* orthorhombic Bi2Se3 [Pnma], +0.75% uniaxial strain along [010]: PBEsol (remark: doubtful) directionally averaged hole effective mass (harmonic mean) 0.314 mₑ [experiment: Bi2Se3 (R-3m): hole mass 0.25 m_e (1e+19 carriers per cm³, density-of-states, p-type, approximate)]
* ZnCd3Te4 [Pm-3m]: WC average DOS within approximately ±0.2 eV of the Fermi level 0.582 states/eV per atom
* KLaSn2O6 [P4/mmm]: PBEsol theoretical density 6.339 g/cm³, avg. NN distance rNN 2.185 Å, lattice constant a 4.048 Å, lattice constant c 8.176 Å, avg. NN distance at the Sn site (6 neighbors) 2.046 Å
* MnCdZn2 [I4/mmm]: r²SCAN atomic volume 16.0 Å³/atom
* Co2SbPO6 [Cmcm]: PET-OMat-S (machine-learned potential) (remark: not the ground state) atomic volume 12.7 Å³/atom
* Ca4NiSe6 [R-3c]: PBEsol Hill shear modulus 13.18 GPa, Young's modulus (Voigt–Reuss–Hill average) 35.70 GPa, elastic stiffness coefficient c11 61.92 GPa, elastic stiffness coefficient c12 38.02 GPa, elastic stiffness coefficient c13 23.10 GPa, elastic stiffness coefficient c33 76.08 GPa
* Ba2CuH6 [I4/mmm]: LDA atomic volume 12.4 Å³/atom
* SrCu4Sn2 [I4/mcm], -1.2% biaxial strain in the (001) plane: HSE06 average DOS within approximately ±0.4 eV of the Fermi level 0.230 states/eV per atom, strain-induced change in total energy 1.905 meV/atom, half-trace of the in-plane stress tensor (compression negative) -1.391 GPa
* Ca2AgSbS4 [P2/m]: WC theoretical VBM–CBM gap 0.86 eV
* V3NbMn2 [P4/mmm]: r²SCAN (remark: without LO-TO splitting) highest optical phonon frequency at Γ 353 cm⁻¹
* Be4FeSi [F-43m]: AM05 E_f -0.31 eV/atom
* Cu2ZnGeSTe3 [Amm2]: PBEsol average DOS within approximately ±0.4 eV of the Fermi level 0.344 states/eV per atom, relative energy E_rel (reference: Cm ordering) 27.15 meV/atom